{"formula": "rock-salt ZrN", "sg": "Fm-3m", "case": "neutral Zr vacancy, 54-atom cell", "xc": "DFT-PBE", "mean outward shift of the defect site's first shell of neighbours [Å]": 0.085, "largest shift of a host atom [Å]": 0.085}
{"formula": "Si2CGe", "sg": "No. 156", "case": "neutral carbon-on-silicon antisite (C_Si) (3-fold site), periodic cell with 36 atoms", "xc": "DFT-PBEsol", "mean outward shift of the defect site's first shell of neighbours [Å]": -0.279, "largest shift of a host atom [Å]": 0.686}